- Pt₂GeSi (Pmc2₁, no. 26), V_{Pt}⁰ defect (next to 4 Ge, 4 Pt and 2 Si), 32 atoms per supercell, pure elements as reference: PET-OMAD-S (machine-learned potential) E_form 1.49 eV
- scandium gallium aluminum nitride Sc₂GaAl₃N₆ (Cm, no. 8), V_{N}⁰ defect (next to 1 Al, 1 Ga and 2 Sc), 36 atoms per supercell, pure elements as reference: DFT (PBEsol) E_form 3.66 eV
- iron cobalt boride FeCoB (Fmmm, no. 69), Co_{Fe}⁰ defect, 36 atoms per supercell, pure elements as reference: PET-OMat-S (machine-learned potential) E_form 0.06 eV
- Ge₃SiO₈ (Immm, no. 71), V_{Ge}⁰ defect (site 2 of 2), 36 atoms per supercell, pure elements as reference: DFT (PBE) E_form 10.77 eV